According to rev-vdW-DF2, the CH3CH2OH* → CH3CH2O* + H* step on the (0001) facet of Ru precovered with 1.3 DMBD per nm² (1.59 nm² cell, dmbd: 2,3-dimethylbutadiene) has an oxygen-hydrogen distance in the activated complex (bond being broken) of 1.41 Å, an abs(ν_imag) at the TS, rigid slab of 1167 cm⁻¹, a net Bader charge of the adsorbate at the transition state of -0.39 e and a ZPVE correction to the forward barrier height of -0.23 eV. According to rev-vdW-DF2, *COH → *CO + *H on the Al/Ru-terminated RuAl(110) facet has an oxygen-hydrogen distance in the activated complex (bond being broken) of 1.32 Å, an abs(ν_imag) at the TS, rigid slab of 1555 cm⁻¹, a net Bader charge of the adsorbate at the transition state of -0.53 e and a ZPVE correction to the forward barrier height of -0.19 eV. At the rev-vdW-DF2 level, CH3OH* → CH3O* + H* on acac-precovered Ir(111) (1.9 acac/nm²) (1.61 nm² cell, acac: acetylacetonate) (remark: the barrier may be too high, as the path starts above the reactants' lowest state) shows an oxygen-hydrogen distance in the activated complex (bond being broken) of 1.41 Å, an abs(ν_imag) at the TS, rigid slab of 997 cm⁻¹, a net Bader charge of the adsorbate at the transition state of -0.22 e and a ZPVE correction to the forward barrier height of -0.21 eV.